Relaxed structures from a DFT study of Cu on Zn's site at the S core of the 30° Shockley partial in ZnS (F-43m)

They can include metastable forms and reference structures, such as a clean host or a free molecule. Learned potentials proposed many of the starting structures, and made any amorphous part.

The defect in the dipole's cell (CuS288Zn287, charge +1), relaxed in r2SCAN:
576
Lattice="20.4859 -18.6917 0.9476 19.2474 18.6917 -1.1336 0 0 15.2456" pbc="T T T"
Zn 12.661 9.669 -0.461
Zn 25.898 9.764 -0.53
S 12.691 12.029 -0.461
S 25.895 12.077 -0.494
S 21.55 5.834 -0.364
Zn 17.108 6.582 -0.364
Zn 23.729 6.638 -0.425
S 17.1 8.922 -0.4
S 23.711 8.959 -0.445
Zn 19.3 9.71 -0.396
S 19.319 12.046 -0.38
Zn 14.91 12.793 -0.391
Zn 21.521 12.847 -0.41
Zn 21.609 3.507 -0.277
S 21.566 15.18 -0.348
Zn 17.183 15.932 -0.306
S 24.027 -0.4 -0.068
Zn 19.604 0.387 -0.077
Zn 26.155 0.442 -0.102
S 17.433 -0.399 -0.045
Zn 13.022 0.364 -0.034
S 22.01 -3.501 0.103
Zn 17.562 -2.727 0.113
Zn 24.202 -2.739 0.12
S 15.384 -3.511 0.201
S 28.753 -3.445 0.221
Zn 15.442 -5.833 0.267
Zn 28.739 -5.832 0.308
S 13.258 -6.633 0.399
Zn 11.027 -2.739 0.405
Zn 8.851 -5.846 0.546
Zn 30.993 -2.781 0.539
S 35.446 -3.551 0.624
S 8.84 -3.54 0.614
Zn 4.524 -2.695 0.725
S 4.624 -0.358 0.831
S 31.182 -0.402 0.806
S 37.78 -0.417 0.754
Zn 9.07 0.42 0.759
Zn 35.612 0.378 0.799
Zn 2.447 0.416 0.901
S 35.75 2.706 0.981
Zn 4.849 3.53 1.034
S 9.334 2.751 1.107
Zn 31.47 3.604 1.111
S 31.446 5.899 1.181
Zn 7.102 6.63 1.238
Zn 29.257 0.629 1.315
S 29.255 2.874 1.346
Zn 11.582 3.397 1.432
S 11.562 5.771 1.41
Zn 27.018 6.693 1.353
S 27.011 8.997 1.366
Zn 24.814 12.879 1.422
S 18.238 5.821 1.549
S 24.851 5.86 1.478
Zn 13.769 6.551 1.493
Zn 20.428 6.609 1.539
S 13.777 8.906 1.452
S 20.413 8.941 1.508
Zn 15.985 9.682 1.503
Zn 22.606 9.742 1.466
S 16.012 12.028 1.515
S 22.616 12.07 1.489
Zn 18.221 12.816 1.529
S 16.113 2.705 1.606
S 22.733 2.719 1.638
Zn 18.3 3.486 1.635
Zn 24.883 3.546 1.556
S 18.272 15.155 1.591
Zn 20.484 15.962 1.567
S 20.731 -0.4 1.839
S 27.328 -0.383 1.831
Zn 16.302 0.378 1.849
Zn 22.894 0.396 1.819
S 14.136 -0.408 1.911
S 23.099 -15.941 2.005
S 18.687 -3.507 2.023
S 25.36 -3.486 2.043
Zn 20.871 -2.731 1.996
Zn 18.71 -15.177 2.055
S 18.764 -12.847 2.128
S 25.368 -12.819 2.106
Zn 20.97 -12.054 2.097
S 20.988 -9.718 2.123
Zn 23.193 -8.942 2.126
S 23.188 -6.599 2.096
Zn 18.747 -5.836 2.102
Zn 25.392 -5.841 2.13
Zn 27.569 -2.752 2.089
Zn 14.26 -2.727 2.104
Zn 14.41 -12.037 2.215
S 27.616 -9.711 2.191
Zn 16.587 -8.939 2.175
S 16.557 -6.617 2.166
S 29.852 -6.609 2.231
S 14.39 -9.726 2.262
Zn 29.837 -8.979 2.279
Zn 12.146 -5.837 2.309
S 12.095 -3.528 2.318
Zn 9.969 -8.929 2.392
S 9.95 -6.621 2.441
Zn 32.077 -5.887 2.387
S 32.115 -3.523 2.447
Zn 34.357 -2.776 2.531
Zn 7.811 -2.69 2.537
S 5.599 -3.486 2.62
S 7.922 -0.355 2.648
S 34.487 -0.427 2.693
Zn 5.75 0.428 2.738
Zn 32.358 0.425 2.733
Zn 38.896 0.39 2.663
S 1.342 -0.39 2.799
Zn 34.7 3.52 2.895
S 32.484 2.734 2.999
S 5.944 2.762 2.954
Zn 8.193 3.509 3.007
S 8.213 5.853 3.146
Zn 30.348 6.681 3.102
S 28.14 5.929 3.247
Zn 28.117 3.642 3.264
Zn 10.447 6.562 3.295
S 10.456 8.928 3.252
Zn 25.898 9.767 3.281
S 25.894 12.081 3.319
S 12.748 2.667 3.385
S 14.904 5.798 3.412
S 21.55 5.834 3.448
Zn 17.105 6.578 3.448
Zn 23.728 6.639 3.386
S 17.099 8.919 3.412
S 23.711 8.96 3.366
Zn 12.671 9.68 3.351
Zn 19.3 9.709 3.415
S 12.695 12.037 3.35
S 19.319 12.045 3.431
Zn 14.914 12.797 3.42
Zn 21.52 12.846 3.401
S 26.006 2.748 3.466
Zn 14.95 3.452 3.488
Zn 21.609 3.507 3.535
S 21.566 15.179 3.463
Zn 17.186 15.934 3.503
S 19.435 2.713 3.555
S 24.027 -0.401 3.739
Zn 19.607 0.386 3.73
Zn 26.155 0.442 3.707
S 17.44 -0.402 3.758
Zn 12.97 0.348 3.78
S 19.791 -15.967 3.95
Zn 22.007 -15.168 3.916
S 22.01 -3.501 3.911
Zn 17.56 -2.73 3.921
Zn 24.202 -2.739 3.931
S 22.061 -12.831 3.998
Zn 17.683 -12.056 4.04
Zn 24.274 -12.051 4.012
S 24.302 -9.706 4.036
Zn 19.884 -8.944 4.03
S 19.866 -6.612 4.007
S 26.525 -6.583 4.049
Zn 22.062 -5.839 3.996
S 15.383 -3.517 4.007
S 28.753 -3.443 4.032
S 15.479 -12.852 4.106
S 17.685 -9.73 4.072
Zn 26.513 -8.941 4.09
Zn 15.443 -5.837 4.075
Zn 28.739 -5.83 4.12
Zn 13.284 -8.945 4.174
S 13.257 -6.635 4.196
S 11.078 -9.707 4.283
Zn 30.994 -2.779 4.35
Zn 11.027 -2.746 4.267
Zn 8.849 -5.842 4.361
S 8.837 -3.533 4.432
S 35.448 -3.547 4.434
Zn 4.525 -2.702 4.541
S 11.058 -0.517 4.596
S 4.633 -0.366 4.639
S 31.182 -0.401 4.617
S 37.782 -0.415 4.559
Zn 9.014 0.413 4.599
Zn 35.613 0.379 4.608
Zn 2.453 0.411 4.708
S 35.751 2.708 4.79
S 9.283 2.733 4.95
Zn 4.839 3.524 4.867
Zn 31.469 3.601 4.921
S 31.445 5.895 4.991
Zn 29.256 0.627 5.126
Zn 7.111 6.617 5.05
S 29.254 2.872 5.156
Zn 11.548 3.381 5.237
S 11.553 5.761 5.219
Zn 27.017 6.689 5.164
S 27.008 8.993 5.176
Zn 24.808 12.87 5.236
S 24.849 5.859 5.289
Zn 13.762 6.543 5.305
S 13.775 8.9 5.264
S 20.409 8.938 5.32
Zn 15.983 9.678 5.314
Zn 22.602 9.738 5.277
S 16.01 12.025 5.326
S 22.611 12.065 5.301
Zn 18.219 12.814 5.34
S 16.111 2.698 5.418
S 22.734 2.719 5.449
Zn 18.297 3.485 5.447
Zn 24.884 3.545 5.367
S 18.235 5.819 5.362
Zn 20.426 6.607 5.351
S 18.269 15.153 5.402
Zn 20.48 15.96 5.377
S 20.738 -0.4 5.645
S 27.327 -0.384 5.642
Zn 22.9 0.396 5.628
S 14.195 -0.425 5.731
Zn 16.338 0.37 5.668
S 23.096 -15.945 5.818
S 18.692 -3.51 5.828
Zn 20.875 -2.731 5.804
Zn 18.713 -15.177 5.861
S 18.764 -12.846 5.938
S 25.374 -12.825 5.916
Zn 20.97 -12.054 5.907
S 20.987 -9.718 5.935
Zn 23.192 -8.942 5.938
S 23.187 -6.599 5.908
Zn 18.749 -5.839 5.91
Zn 25.391 -5.84 5.945
S 25.359 -3.486 5.856
Zn 27.568 -2.753 5.901
Zn 14.278 -2.738 5.925
Zn 14.411 -12.046 6.021
S 27.619 -9.719 6.002
Zn 16.588 -8.945 5.983
S 16.56 -6.624 5.971
S 29.851 -6.607 6.044
S 14.392 -9.736 6.062
Zn 29.837 -8.977 6.093
Zn 12.162 -5.887 6.129
Zn 9.967 -8.938 6.203
Zn 32.077 -5.886 6.199
S 12.13 -3.592 6.152
S 9.951 -6.632 6.251
S 32.115 -3.522 6.258
Zn 34.357 -2.775 6.342
S 5.589 -3.498 6.438
Zn 7.799 -2.703 6.361
S 7.872 -0.373 6.495
S 34.488 -0.427 6.502
Zn 32.358 0.424 6.544
Zn 38.891 0.391 6.471
S 1.335 -0.392 6.602
Zn 5.713 0.418 6.574
Zn 34.699 3.519 6.705
S 32.483 2.733 6.81
S 5.924 2.753 6.785
Zn 8.17 3.49 6.865
Zn 30.346 6.672 6.913
S 8.211 5.838 6.965
Zn 28.117 3.638 7.075
S 28.138 5.924 7.058
Zn 10.444 6.552 7.108
S 10.454 8.92 7.064
Zn 25.896 9.759 7.092
S 25.891 12.072 7.131
S 12.728 2.639 7.192
S 14.895 5.785 7.223
Zn 23.728 6.636 7.198
S 17.094 8.912 7.223
S 23.708 8.956 7.178
Zn 12.668 9.676 7.161
Zn 19.294 9.703 7.227
S 12.692 12.034 7.161
S 19.312 12.04 7.243
Zn 14.911 12.795 7.231
Zn 21.513 12.84 7.214
S 26.006 2.745 7.278
Zn 14.934 3.436 7.295
Zn 21.611 3.508 7.346
S 21.549 5.833 7.259
Zn 17.096 6.57 7.26
S 21.553 15.172 7.275
Zn 17.183 15.933 7.313
S 19.438 2.713 7.365
Zn 19.634 0.389 7.543
Zn 26.155 0.441 7.52
S 17.476 -0.409 7.571
S 24.027 -0.401 7.552
Zn 12.999 0.321 7.582
Zn 22.001 -15.167 7.728
S 22.009 -3.501 7.722
Zn 17.578 -2.736 7.733
Zn 24.202 -2.74 7.743
S 19.786 -15.966 7.761
S 22.063 -12.83 7.808
Zn 24.277 -12.054 7.823
S 24.302 -9.708 7.847
Zn 19.882 -8.944 7.841
S 19.864 -6.612 7.819
Zn 22.06 -5.839 7.807
S 15.409 -3.536 7.818
S 28.752 -3.445 7.845
S 15.478 -12.853 7.917
Zn 17.681 -12.057 7.85
S 17.683 -9.73 7.884
Zn 26.516 -8.95 7.904
S 26.525 -6.59 7.862
Zn 15.453 -5.854 7.886
Zn 28.738 -5.831 7.933
Zn 13.293 -8.983 7.984
S 13.279 -6.68 8.005
S 11.077 -9.717 8.093
Zn 11.044 -2.837 8.078
Zn 8.848 -5.861 8.173
S 8.835 -3.552 8.247
S 35.445 -3.549 8.245
Zn 30.993 -2.78 8.162
Zn 4.51 -2.71 8.356
S 11.025 -0.567 8.379
S 31.183 -0.403 8.429
S 37.779 -0.416 8.368
Zn 8.948 0.391 8.442
Zn 35.611 0.379 8.419
S 4.591 -0.376 8.46
Zn 2.422 0.412 8.522
S 35.747 2.708 8.601
Zn 4.823 3.524 8.695
Zn 31.469 3.598 8.734
S 9.283 2.703 8.79
S 31.444 5.892 8.804
Zn 29.256 0.625 8.939
Zn 7.113 6.598 8.877
S 29.254 2.87 8.968
S 11.549 5.748 9.031
Zn 27.017 6.684 8.976
S 27.007 8.988 8.988
Zn 24.803 12.861 9.048
Zn 11.553 3.368 9.057
S 24.849 5.857 9.1
Zn 13.756 6.538 9.115
S 13.771 8.895 9.074
S 20.406 8.936 9.132
Zn 15.978 9.675 9.126
Zn 22.6 9.734 9.089
S 16.006 12.022 9.137
S 22.606 12.06 9.113
S 16.11 2.698 9.225
Zn 24.885 3.543 9.179
S 18.232 5.818 9.173
Zn 20.424 6.605 9.162
Zn 18.214 12.811 9.152
S 18.262 15.151 9.214
Zn 20.472 15.957 9.19
S 22.735 2.718 9.26
Zn 18.297 3.485 9.255
Zn 22.905 0.396 9.444
S 14.225 -0.436 9.511
S 20.744 -0.4 9.465
S 27.326 -0.386 9.455
Zn 16.362 0.372 9.46
S 23.082 -15.945 9.633
S 18.697 -3.511 9.646
Zn 20.879 -2.731 9.619
Zn 18.707 -15.176 9.672
S 18.761 -12.845 9.749
S 25.371 -12.827 9.731
Zn 20.968 -12.053 9.717
S 20.986 -9.717 9.746
Zn 23.191 -8.942 9.748
S 23.186 -6.599 9.719
Zn 18.751 -5.84 9.725
S 25.359 -3.489 9.668
Zn 14.298 -2.754 9.724
Zn 27.567 -2.755 9.713
Zn 14.412 -12.052 9.837
S 27.62 -9.734 9.818
Zn 16.588 -8.948 9.798
S 16.563 -6.627 9.791
Zn 25.391 -5.845 9.757
S 14.394 -9.744 9.885
Zn 29.836 -8.985 9.906
S 29.85 -6.614 9.855
Zn 12.176 -5.941 9.926
S 12.17 -3.654 9.933
Zn 9.966 -8.949 10.014
Zn 32.076 -5.889 10.01
S 9.953 -6.644 10.062
S 32.114 -3.525 10.07
S 5.577 -3.509 10.249
Zn 34.356 -2.777 10.154
Zn 7.783 -2.714 10.171
S 7.812 -0.391 10.313
S 34.489 -0.428 10.315
Zn 38.879 0.39 10.285
S 1.32 -0.395 10.418
Zn 5.671 0.419 10.387
Zn 32.358 0.423 10.357
Zn 34.699 3.518 10.52
S 5.914 2.747 10.602
S 32.483 2.733 10.624
Zn 8.175 3.443 10.726
Zn 30.347 6.672 10.726
S 8.21 5.804 10.791
Zn 28.117 3.637 10.887
S 28.139 5.924 10.871
Zn 10.437 6.538 10.925
S 10.451 8.909 10.876
Zn 25.897 9.759 10.904
S 25.894 12.071 10.94
S 12.75 2.657 11.012
S 14.897 5.796 11.035
Zn 23.728 6.636 11.009
S 17.094 8.916 11.035
S 23.709 8.956 10.989
Zn 12.664 9.67 10.973
Zn 19.294 9.705 11.038
S 12.69 12.029 10.973
Zn 14.909 12.792 11.043
Zn 21.512 12.84 11.025
S 26.006 2.745 11.09
Zn 14.949 3.453 11.107
S 21.549 5.833 11.07
Zn 17.099 6.576 11.072
S 19.311 12.04 11.055
S 21.55 15.172 11.087
Zn 17.181 15.932 11.127
S 19.439 2.714 11.174
Zn 21.612 3.508 11.156
Zn 26.156 0.441 11.333
S 11.011 -0.586 11.431
S 17.465 -0.405 11.386
S 24.027 -0.401 11.368
Zn 13.089 0.35 11.383
Zn 19.626 0.389 11.357
Zn 21.986 -15.165 11.539
S 22.009 -3.501 11.538
Zn 17.579 -2.732 11.547
S 19.775 -15.967 11.572
S 22.058 -12.829 11.618
Zn 24.272 -12.051 11.635
S 19.864 -6.611 11.634
Zn 22.06 -5.839 11.62
S 15.408 -3.529 11.636
Zn 24.202 -2.74 11.555
S 15.478 -12.854 11.735
Zn 17.682 -12.057 11.664
S 17.683 -9.73 11.7
S 24.301 -9.707 11.657
Zn 26.518 -8.959 11.718
Zn 19.882 -8.944 11.654
S 26.526 -6.597 11.673
Zn 15.452 -5.849 11.701
Zn 28.738 -5.835 11.744
S 28.752 -3.448 11.656
Zn 13.293 -8.979 11.805
S 13.278 -6.675 11.831
Zn 11.056 -2.836 11.827
S 11.078 -9.717 11.907
Zn 8.851 -5.856 11.981
Zn 30.992 -2.782 11.973
S 35.444 -3.551 12.058
S 8.843 -3.548 12.051
Zn 4.507 -2.711 12.167
S 31.182 -0.404 12.241
S 37.779 -0.417 12.186
Zn 9.05 0.345 12.232
Zn 35.61 0.378 12.233
S 4.574 -0.378 12.277
Zn 2.41 0.412 12.336
S 35.747 2.706 12.416
Zn 4.802 3.522 12.506
Zn 31.47 3.601 12.547
S 9.299 2.642 12.64
S 31.445 5.895 12.617
Zn 7.111 6.573 12.703
Zn 29.258 0.627 12.751
S 29.255 2.872 12.781
S 11.543 5.743 12.848
Zn 27.018 6.688 12.788
S 27.01 8.992 12.8
Zn 11.544 3.357 12.88
S 24.85 5.859 12.912
Zn 13.749 6.536 12.93
S 13.769 8.895 12.887
S 20.41 8.938 12.942
Zn 15.977 9.676 12.938
Zn 22.603 9.736 12.9
S 16.006 12.023 12.949
S 22.609 12.063 12.923
Zn 24.807 12.865 12.856
S 16.117 2.704 13.034
Zn 24.884 3.544 12.991
S 18.237 5.82 12.982
Zn 20.428 6.607 12.973
Zn 18.216 12.812 12.965
S 18.265 15.152 13.027
Zn 20.476 15.959 13.004
S 22.733 2.719 13.072
Zn 18.303 3.487 13.066
S 14.178 -0.415 13.325
S 20.735 -0.399 13.281
S 27.328 -0.385 13.267
Zn 16.332 0.377 13.268
Zn 22.898 0.396 13.257
S 23.065 -15.946 13.44
Zn 20.875 -2.73 13.433
Zn 18.708 -15.177 13.488
S 25.362 -12.826 13.54
Zn 20.968 -12.054 13.53
S 23.186 -6.599 13.531
Zn 18.749 -5.836 13.54
S 18.692 -3.507 13.463
S 25.359 -3.487 13.478
Zn 27.568 -2.754 13.524
Zn 14.278 -2.736 13.527
S 18.762 -12.847 13.562
S 20.986 -9.718 13.558
S 27.621 -9.75 13.631
Zn 16.587 -8.942 13.613
Zn 23.19 -8.942 13.56
S 16.559 -6.62 13.608
Zn 25.39 -5.841 13.564
Zn 14.411 -12.044 13.653
S 14.392 -9.735 13.706
Zn 29.834 -8.991 13.717
S 29.849 -6.618 13.666
Zn 12.163 -5.885 13.732
S 12.134 -3.588 13.729
Zn 9.968 -8.938 13.825
Zn 32.074 -5.892 13.822
S 9.954 -6.632 13.873
S 32.114 -3.527 13.881
Zn 34.355 -2.778 13.966
Zn 7.79 -2.701 13.977
S 5.584 -3.506 14.054
S 7.839 -0.384 14.089
S 34.488 -0.429 14.128
Zn 38.886 0.389 14.102
S 1.327 -0.393 14.243
Zn 32.358 0.424 14.169
Zn 5.707 0.454 14.16
Zn 34.699 3.52 14.332
S 32.484 2.734 14.435
S 5.95 2.779 14.372
Cu 8.183 3.48 14.488
Zn 30.348 6.681 14.537
S 8.196 5.784 14.625
Zn 28.117 3.642 14.699
S 28.141 5.928 14.682
Zn 10.418 6.529 14.737
S 10.448 8.906 14.687
S 12.771 2.677 14.821
S 14.907 5.806 14.844
S 26.007 2.747 14.902
Zn 14.963 3.464 14.918
S 19.435 2.714 14.988
S 10.966 -0.53 15.219
S 19.78 -15.968 15.387
Zn 21.993 -15.167 15.358
S 22.058 -12.83 15.432
Zn 24.271 -12.05 15.446
S 19.865 -6.611 15.445
Zn 22.061 -5.839 15.431
S 15.479 -12.852 15.547
Zn 17.683 -12.056 15.476
S 17.685 -9.729 15.511
S 24.3 -9.705 15.468
Zn 19.884 -8.944 15.466
Zn 26.514 -8.947 15.518
S 26.525 -6.589 15.48
Zn 13.285 -8.944 15.617
S 11.078 -9.706 15.719
